Crystal	Symmetry	Method	Remark	Highest Γ-point phonon frequency [cm⁻¹]
GeTiO<sub>4</sub>	No. 65	GGA-PBEsol	without LO-TO splitting	799